DFT results

monoclinic hafnium oxide [P21/c], Al substitutional on Hf (AlHf), charge 0, spin 1/2, about C1 symmetry, nucleus: Hf with 7 O at 2.04 to 2.29 Å, 2.29 Å from the atom with the most spin; DFT-HSE06 (remark: a lower, rearranged state exists; the isotropic part lacks core polarization); ¹⁷⁷Hf isotropic hyperfine parameter a_iso -14.1 MHz; dipolar ¹⁷⁷Hf hyperfine coupling constant T (A∥ = a_iso + 2T) -0.72 MHz